DFT results

Crystal & Symmetry & Case & Functional & Remark & Ionization potential [eV] & expt. \\
\hline
HfTiO4(001) surface & P2/c & slab thickness = 10.2 Å & HSE06 & - & 7.08 & - \\
SnGeSe4 & C2/m & sheet, 2 layers & r2SCAN & - & 6.02 & - \\
Ge2SeTe & P21/m & 2D sheet, 2-layer-thick film & rev-vdW-DF2 & doubtful: the cells may differ in a second way, such as a distortion that only some of them made, so their differences needn't come from the stated change & 4.46 & - \\
CdZnSSe(11-20) surface & R3m & slab thickness = 8.2 Å & PBEsol+D3(BJ) & - & 5.88 & - \\
CuSi2N3(110) surface & Cmc21 & slab thickness = 4.7 Å & HSE06 & - & 6.43 & - \\
In3PAsSb(100) surface & Imm2 & slab thickness = 8.7 Å & PBEsol & - & 4.70 & - \\
MgCdTe2 & P3m1 & (11-20) surface, 4.5 Å film & HSE06@PBE & - & 6.24 & - \\
PbSnS2(010) surface & Amm2 & slab thickness = 4.1 Å & PBEsol & - & 4.92 & - \\
InAl2N3(11-20) surface & P3m1 & slab thickness = 8.1 Å & r2SCAN & - & 5.28 & - \\
WS3 & P4/ncc & sheet, 2 layers & HSE06 & - & 6.21 & - \\
wurtzite InSb(10-10) surface & - & slab thickness = 8.1 Å & HSE06 & - & 4.96 & InSb (F-43m): ionisation energy 4.8 eV (photoemission threshold) \\
In5GaTe3Se3 & Cm & 2D sheet, 2-layer-thick film & PBEsol+D3 & doubtful & 5.28 & - \\